Simulation summary

At the DFT-PBEsol level, TiVO4 (Cmmm) shows a D_calc of 4.488 g/cm3, an average nearest-neighbor distance of 1.920 Å, an a of 6.441 Å, a length of lattice vector b of 6.502 Å, a c-axis lattice parameter of 2.877 Å and an average of the 6 shortest interatomic distances from the Ti site of 1.951 Å. At the DFT-PBEsol level, Al5Rh4Pt (P4/m) shows a D_calc of 9.203 g/cm3, an average nearest-neighbor distance of 2.585 Å, an a of 6.506 Å, a c-axis lattice parameter of 3.162 Å and an average of the 8 shortest interatomic distances from the Pt site of 2.629 Å. At the DFT (LDA) level, Sc2CO (P-6m2) shows a D_calc of 3.680 g/cm3, an average nearest-neighbor distance of 2.152 Å, an a of 3.727 Å, a c-axis lattice parameter of 4.424 Å and an average of the 5 shortest interatomic distances from the Sc site of 2.176 Å. At the DFT-PBEsol level, CuAgNb2 (P4mm) shows a D_calc of 9.186 g/cm3, an average nearest-neighbor distance of 2.726 Å, an a of 3.325 Å, a c-axis lattice parameter of 5.842 Å and an average of the 14 shortest interatomic distances from the Nb site of 2.956 Å. At the rev-vdW-DF2 level, H2FeO2 (P-3m1) shows a D_calc of 3.720 g/cm3, an average nearest-neighbor distance of 1.209 Å, an a of 3.167 Å, a c-axis lattice parameter of 4.619 Å and an average of the 6 shortest interatomic distances from the Fe site of 2.130 Å. As measured, it has a density of 3.4 g/cm³ (given as specific gravity) and a = 3.258, c = 4.605 Å (hexagonal). According to DFT-PBEsol, PbCs2Se3 (C2/m) (at 6 GPa) has a D_calc of 6.459 g/cm3, an average nearest-neighbor distance of 2.803 Å, a smallest first-neighbour distance of lead of 2.551 Å, a maximum distance from Pb to its first-shell neighbors of 2.682 Å and a (V − V_0)/V_0 of -24.28 %. According to PBE+D3(BJ), Bi2Sb2SeTe5 (Cm) has a D_calc of 7.193 g/cm3, an average nearest-neighbor distance of 2.996 Å, an a of 20.12 Å, a length of lattice vector b of 4.287 Å, a c-axis lattice parameter of 7.432 Å and a β (conventional cell) of 96.80 °. At the DFT-PBE level, Zn3SnSe4 (P4/mmm) shows a D_calc of 6.078 g/cm3, an average nearest-neighbor distance of 2.656 Å, an a of 3.957 Å, a c-axis lattice parameter of 11.01 Å and an average of the 6 shortest interatomic distances from the Se site of 2.782 Å.